{"compound": "Au4Zr", "space_group": "I4/m, no. 87", "method": "DFT (PBEsol)", "remark": "without LO-TO splitting", "highest phonon wavenumber at q = 0 (without LO–TO splitting) [cm^-1]": 177}
{"compound": "Co3Ga4Ge4Ni", "space_group": "I-42m, no. 121", "method": "r2SCAN meta-GGA", "remark": "not the ground state", "density [g cm⁻³]": 7.794, "mean nearest-neighbor separation [Å]": 2.457, "unit cell dimension a [Å]": 5.602, "lattice parameter c [Å]": 10.93, "mean nearest-neighbour (NN) distance of cobalt for a coordination number of 12 [Å]": 2.583, "mean nearest-neighbour (NN) distance of nickel for a coordination number of 12 [Å]": 2.599}
{"compound": "Hf6Se3Te", "space_group": "Amm2, no. 38", "method": "r2SCAN+D3(BJ)", "average volume per atom [Å³ per atom]": 22.1}
{"compound": "antifluorite magnesium germanide", "method": "HISS", "computed E_gap [eV]": 0.68, "experiment": "band gap = 0.57 eV (0 K, indirect)"}